Within DFT (PBEsol), SnCdS2 (P4/mmm) (+1% uniaxial strain along [100]) is found to have a volume of 21.6 Å³/atom. Within GFN1-xTB (tight binding), TiW2NbS8 (P3m1) (-1% biaxial strain in the (0001) plane) is found to have a density of electronic states g(E) within roughly 0.4 eV on either side of the Fermi level of 0.472 states/eV per atom, a strain energy of 1.904 meV/atom and an average in-plane stress (tensile positive) of -2.045 GPa. Within PBE0, Ca3CTe (Pm-3m) is found to have a theoretical E_gap of 0.00 eV. Within DFT (PBE), Ge3N2P2 (Pm) (-1% biaxial strain in the (001) plane) is found to have a maximum distance from P to its first-shell neighbors of 2.597 Å and an εzz (z normal to the (001) plane) of 0.995 %.